{"formula": "pre-reaction complex of the gas-phase ligand exchange Rh(CH2CHCH2)(CO)2 + In(CH3)3 → Rh(CH3)(CO)2 + In(CH2CHCH2)(CH3)2", "case": "singlet state", "xc": "ωB97X-D3(BJ)", "In-C bond distance (bond that forms during the reaction) [Å]": 3.47, "In-C MBO (bond formed on reaction)": 0.00}
{"formula": "homogeneous gas-phase protolytic reaction between In(CH3)3 and H2O2 producing In(CH3)2(OOH) and CH4", "xc": "ωB97X-D3(BJ)", "reacting In-C bond length in reactant 1 [Å]": 2.15, "Mayer bond order of the reacting In-C bond in the first reactant": 1.03, "In partial charge in the first reactant (Hirshfeld scheme) [e]": 0.60, "separation between the H and O atoms of the second reactant's reacting bond [Å]": 0.97, "Mayer bond order (MBO) of the reactive H–O bond in the second reactant": 0.98}
{"formula": "the gas-phase protolysis InCp + N2H4 → In(NH2NH) + CpH", "xc": "ωB97X-D3(BJ)", "reacting In-C bond length in reactant 1 [Å]": 2.59, "Mayer bond order of the reacting In-C bond in the first reactant": 1.35, "In partial charge in the first reactant (Hirshfeld scheme) [e]": 0.23, "separation between the H and N atoms of the second reactant's reacting bond [Å]": 1.02, "Mayer bond order (MBO) of the reactive H–N bond in the second reactant": 0.99}
{"formula": "the transition state of the gas-phase protolysis In(CH3O)(CH3)2 + CH3OH → In(CH3O)2(CH3) + CH4", "case": "singlet path", "xc": "ωB97X-D3(BJ)", "d(In–C) of the breaking bond [Å]": 2.40, "Mayer bond order of the scissile indium–carbon bond": 0.54, "d(H–O) of the breaking bond [Å]": 1.24, "Mayer bond order of the scissile hydrogen–oxygen bond": 0.42, "forming In–O bond length [Å]": 2.17, "MBO of the forming In–O bond": 0.45}